DFT results

HSE06 predicts that MnSbO6P [Pbcn, orthorhombic] has a calculated direct band gap of 3.24 eV and a calculated band gap with SOC of 3.19 eV.
r2SCAN gives SnPt2La2 [P4/mbm, tetragonal] a stiffness matrix element C11 of 119 GPa, a stiffness matrix element C12 of 75.1 GPa, a stiffness matrix element C13 of 76.6 GPa, a stiffness matrix element C33 of 132 GPa, a stiffness matrix element C44 of 38.8 GPa and a stiffness matrix element C66 of 41.0 GPa.
r2SCAN predicts that YCoGa3 [Pm-3m] has a μ_0M_s of 0.047 T and an electron spin polarisation at ε_F of -16 %.
r2SCAN predicts that GaNiCoSc2 [Imm2, orthorhombic] has an electric field gradient (EFG) V_zz at scandium nuclei of -2.13 ×10²¹ V/m², an EFG asymmetry parameter η at the Sc site of 0.87, an abs(C_Q) for Sc of 11.3 MHz, a maximum scandium nuclear quadrupole resonance (NQR) frequency of 2.22 MHz, an electric field gradient (EFG) V_zz at cobalt nuclei of 3.91 ×10²¹ V/m² and an EFG asymmetry parameter η at the Co site of 0.63.
r²SCAN+U predicts that FeLa4O8 [Cmmm, orthorhombic] has an electric field gradient (EFG) V_zz at iron nuclei of 10.7 ×10²¹ V/m² and an EFG asymmetry parameter η at the Fe site of 0.05.
r2SCAN predicts that W2TaB4 [Immm, orthorhombic] has a ΔH_f of -0.51 eV/atom.
r2SCAN gives Pd2Mg2Sc3 [C2/m, monoclinic] an electric field gradient (EFG) V_zz at magnesium nuclei of -0.43 ×10²¹ V/m², an EFG asymmetry parameter η at the Mg site of 0.74, an abs(C_Q) for Mg of 2.06 MHz, a maximum magnesium nuclear quadrupole resonance (NQR) frequency of 0.569 MHz, an electric field gradient (EFG) V_zz at palladium nuclei of 8.78 ×10²¹ V/m² and an EFG asymmetry parameter η at the Pd site of 0.73.
r2SCAN gives In6Ni4La [I-42m, tetragonal] a calculated bandgap energy of 0.00 eV.